DFT results

Crystal & Symmetry & System & Theory & Remark & Result \\
\hline
CaMg$_{14}$Zr & P4/mmm & neutral Zr-on-Mg antisite (site 4 of 5), 32-atom cell, from the pure elements & r2SCAN-L & doubtful: it includes the strain energy of another functional's geometry & formation energy 0.18 eV \\
CsSnSb (110) surface & C2/m & 8.4 Å film & vdW-DF3-opt1 & doubtful: it includes the strain energy of another functional's geometry & surface energy 0.36 J/m² \\
PtPdAgAl & P4mm & neutral Pt-on-Al antisite, 32-atom cell & PBEsol & - & density of states within about 0.4 eV of the Fermi level 0.295 states/eV per atom \\
Pt$_{6}$Cu$_{5}$ & P1 & Mn incorporated on the Cu sublattice (site 4 of 5), 1 in 15 & PBEsol & - & substitution energy -0.41 eV \\
MgW$_{4}$Ir$_{5}$ (110) surface & P4/mmm & 3.9 Å film & rev-vdW-DF2 & - & work function 4.86 eV \\
ordered Mg$_{0.25}$Zn$_{0.75}$Se$_{0.25}$Te$_{0.75}$ (010) surface & Cm & 4.3 Å film & HSE06 & - & electron affinity 2.75 eV \\
SrCuP & P$\bar{6}$m2 & - & r2SCAN & - & density of states within about 0.4 eV of the Fermi level 0.207 states/eV per atom \\
KGeTaS$_{5}$ & P$\bar{1}$ & Mo incorporated on the Ta sublattice, 1 in 6 & DD-r2SCANH & - & calculated gap between filled and empty levels 1.338 eV; net spin moment of the cell 1 μB; largest spin moment on one atom 0.742 μB \\